Within r2SCAN ΔSCF on HSE06 geometries, the mean line of the regular Zr atoms inside the orthorhombic Hf0.5Zr0.5O2 in a stack of orthorhombic Hf0.5Zr0.5O2(100) on amorphous SiO2 (remark: one small model of the interface; the alloy is an ordered stand-in) is found to have a difference of the Zr 3d binding energy from that of gaseous ZrF4 (the solid's counted from the valence band maximum of orthorhombic Hf0.5Zr0.5O2, and the gas's from the vacuum level) of -11.14 eV. wurtzite AlN with Mg on 16.7% of the cation sites and Ge on 16.7% of the cation sites (stress-free, one quasi-random Al32Mg8Ge8N48 cell) was studied in HSE06 (remark: the same calculation in r2SCAN+rVV10 missed its lab check), where its kt² equals 6.0 %. The reaction P-O + HCl → P-Cl + H-O of one molecule with one P-O bond in P-doped amorphous SiO2 (PSG) with eight Si atoms for every P atom (simulation cell Si$_{32}$P$_4$O$_{74}$) (at a single typical bond 1.56 Å long, where the attacked phosphorus has 4 P–O bonds and the leaving oxygen has 1 O–P and 1 O–Si bonds 144° apart) was studied in PBE0-D3(BJ) on r2SCAN+rVV10 geometries (remark: barely checked against measurements; the glass is a bond-switching model; other bonds change too; probably about 0.2 eV too low, to judge by coupled cluster on molecules; the highest of 2 saddles; a higher saddle may lie on the way), where its TS energy (relative to the isolated molecule and bare glass) equals 2.27 eV and its barrier to reaction from the molecule's energetically most favourable state beside the bond equals 2.72 eV. Within harmonic transition-state theory on r2SCAN+rVV10//rev-vdW-DF2, SiI$_2$CH$_3$(ads) → CH$_3$(ads) + SiI$_2$(ads) on Mo$_3$Si(110) with Si termination (remark: the same calculation in rev-vdW-DF2 missed its lab check on barriers) is found to have a log10 of the forward rate constant in s⁻¹ at 200 °C of -3.3, a log10 of the forward rate constant in s⁻¹ at 300 °C of -0.5, a log10 of the forward rate constant in s⁻¹ at 400 °C of 1.5 and a log10 of the reverse rate coefficient in s⁻¹ per surface site at 300 °C, for unit coverages of the reacting species of 2.8. Within HSE06 on r2SCAN geometries, an O atom (bonded to 2 In and 1 Zn; 3.41 Å from the defect) at an O vacancy holding two H (charge +2; as one H on metal and a hydroxyl; the missing O was bonded to 2 In and 2 Zn; nearest metals Zn at 1.9 Å, Zn at 2.0 Å, In at 2.3 Å, In at 2.7 Å and Ga at 3.5 Å) in low-density amorphous InGaZnO$_4$ (5.24 g/cm³) (remark: such values missed their lab check; a learned potential made the glass) is found to have a ¹⁷O NMR quadrupolar coupling parameter C_Q of 6.52 MHz. CH$_3$C(CH$_2$)NH$_2$* on Co(0001) was studied in rev-vdW-DF2 (remark: this method missed its lab check), where its adsorption energy, with more negative values meaning stronger binding equals -1.53 eV and its formation energy taking CH$_4$(g), NH$_3$(g) and H$_2$(g) as reference states equals 1.71 eV. Within r2SCAN-D4//ωB97X-D3(BJ), the electron-impact fragmentation of IrO(OH)$_2$ gas into the positive ion IrO(OH)⁺ and the negative ion OH⁻ (remark: not checked against measurements) is found to have a thermodynamic threshold energy at 0 K of 11.29 eV. Within optB88-vdW//rev-vdW-DF2, an adlayer of Me-amd on Si-terminated IrSi(011) (axes b < a < c) (1.57 nm² cell, Me-amd: N,N'-dimethylacetamidinate) (remark: not checked against measurements) is found to have a mean formation energy per adsorbate at 0.6 per nm², referenced to CH$_4$(g), NH$_3$(g) and H$_2$(g) of 2.33 eV, a mean formation energy per adsorbate at 1.3 per nm², referenced to CH$_4$(g), NH$_3$(g) and H$_2$(g) of 2.37 eV, a mean formation energy per adsorbate at 1.9 per nm², referenced to CH$_4$(g), NH$_3$(g) and H$_2$(g) of 2.46 eV, a mean formation energy per adsorbate at 2.5 per nm², referenced to CH$_4$(g), NH$_3$(g) and H$_2$(g) of 2.49 eV, a mean formation energy per adsorbate at 3.2 per nm², referenced to CH$_4$(g), NH$_3$(g) and H$_2$(g) of 2.70 eV and a mean formation energy per adsorbate at 3.8 per nm², referenced to CH$_4$(g), NH$_3$(g) and H$_2$(g) of 2.97 eV. Within r2SCAN, Pd on Hf's site in monoclinic HfO2 in P21/c (net spin 1 μB at charge -1 and 0 μB at charge -2, in a metastable form at charge -1) (remark: a lower electronic state was found; such values missed their lab check) is found to have a reorganization energy in charge state -1, from the optimized geometry of charge state -2 of 0.90 eV, a dimensionless Huang–Rhys coupling constant S for the defect relaxing in charge state -1 from its charge -2 geometry of 44, an effective vibrational energy ħΩ of the charge -1 state along the -1/-2 configuration coordinate of 15 meV, a reorganization energy in charge state -2, from the optimized geometry of charge state -1 of 1.67 eV, a dimensionless Huang–Rhys coupling constant S for the defect relaxing in charge state -2 from its charge -1 geometry of 69 and an effective vibrational energy ħΩ of the charge -2 state along the -1/-2 configuration coordinate of 21 meV. the gas-phase reaction LaCl2(SH) → LaCl2 + SH was studied in PBE0-D3(BJ), where its r(La-S), leaving ligand, reactant geometry equals 2.675 Å, its summed Wiberg-Mayer bond order to the departing ligand equals 1.07, its relaxed bond force constant k$_{relaxed}$ for the bond that dissociates equals 136 N/m, its Bader charge of the leaving ligand in the reactant equals -0.64 e and its electronic bond dissociation energy without fragment relaxation equals 394 kJ mol⁻¹. As on Si's site next to a vacancy of C in 4H-SiC in P63mc (4H polytype, charge +2, spin 1/2, on the hexagonal site of C and the hexagonal site of Si, about C3v symmetry, nucleus: Si with 3 C at 1.84 to 1.85 Å, 3.18 Å from the atom with the most spin, mean of 3 alike) was studied in DD-PBE0 on HSE06 geometries (remark: the isotropic part lacks core polarization), where its ²⁹Si a$_{iso}$ equals -44.9 MHz and its ²⁹Si dipolar hyperfine coupling T (A∥ = a$_{iso}$ + 2T) equals -11.9 MHz. Within harmonic transition-state theory on optB88-vdW//rev-vdW-DF2, the dissociation of adsorbed C$_6$H$_6$ into adsorbed cyclo[CCHCHCHCHCH] and adsorbed H on Rh(211) (remark: the same calculation in rev-vdW-DF2 missed its lab check on barriers) is found to have a log10 of the forward rate constant in s⁻¹ at 200 °C of 3.9, a log10 of the forward rate constant in s⁻¹ at 300 °C of 5.6, a log10 of the forward rate constant in s⁻¹ at 400 °C of 6.8, a log10 of the reverse rate coefficient in s⁻¹ per surface site at 300 °C, for unit coverages of the reacting species of 7.1 and a reactive sticking coefficient at 300 °C (log10) of 0.0.